- Ag2ZnSnS4 (I-42m), I substituting for S, 1 in 16: r²SCAN substitution energy E$_{sub}$ 0.98 eV
- CuAl2-type Fe$_2$B, arsenic-for-iron substitution, 1 in 16: GGA-PBEsol substitution energy E$_{sub}$ 1.92 eV
- Au$_7$Ag$_5$ (No. 12), platinum-for-silver substitution (next to 5 Ag and 7 Au), 1 in 15: GGA-PBEsol substitution energy E$_{sub}$ 0.14 eV
- KAuS3 (C2/c), Cs substituting for K, 1 in 6: HSE substitution energy E$_{sub}$ -0.17 eV
- Heusler TiCo$_2$Al (No. 225), indium-for-aluminum substitution, 1 in 8: r2SCAN+rVV10 substitution energy E$_{sub}$ 1.53 eV
- AgInSe2 (R-3m), Zn substituting for In, 1 in 7: WC (remark: doubtful: it includes the strain energy of another functional's geometry) substitution energy E$_{sub}$ 0.60 eV
- MgIn8 (I4/mmm), Sn substituting for Mg, 1 in 4: r²SCAN (remark: doubtful) substitution energy E$_{sub}$ 0.28 eV
- Ti$_6$MnP$_2$ (No. 157), hafnium-for-titanium substitution (12-fold site), 1 in 18: r2SCAN-L (remark: doubtful: it includes the strain energy of another functional's geometry) substitution energy E$_{sub}$ 0.34 eV